Calculated properties

[harmonic transition-state theory on RPBE//rev-vdW-DF2] surface reaction RuO4_ads → RuO3_ads + O_ads on Ru(10-15) with 8.9 × 10¹⁴ cm⁻² of preadsorbed CO, 1.35 nm² cell (remark: the barrier may be too high, as the path starts above the reactants' lowest state; the layer rearranges into a higher form than its reference, and a lower one may exist; the search may have missed a lower arrangement of the layer; the saddle is mainly another motion than the bond's breaking; may be too fast, as any rise to the separated fragments isn't counted): log10 of the reactive sticking probability at 300 °C, assuming no blocking by the layer = -3.3
[harmonic transition-state theory on rev-vdW-DF2] surface reaction Ti(N(CH3)2)4(a) → Ti(N(CH3)2)3(a) + N(CH3)2(a) on Si-terminated C54-TiSi2(111) with a preadsorbed I density of 5.5 nm⁻², 1.82 nm² cell (remark: this method missed its lab check on clean surfaces' barriers; the barrier may be too high, as the path starts above the reactants' lowest state; the layer rearranges into a higher form than its reference, and a lower one may exist; any barrier to entering the layer is left out; may be too fast, as any rise to the separated fragments isn't counted): log10 of the reactive sticking probability at 300 °C, assuming no blocking by the layer = -6.8